{"formula": "V_As–2H complex near the Al2O3/As-terminated In0.5Ga0.5As(001) interface", "case": "1.1 Å into the In0.5Ga0.5As from interface 1, the upper As-terminated (001) face of In0.5Ga0.5As against Al2O3", "xc": "HISS", "remark": "one site in one model; one charge is only metastable; the same calculation in HSE06 missed its lab check", "(+1/0) charge transition level above the VBM of In0.5Ga0.5As [eV]": 1.13, "(+1/-1) charge transition level above the VBM of In0.5Ga0.5As [eV]": 1.01, "(0/-1) charge transition level above the VBM of In0.5Ga0.5As [eV]": 0.89}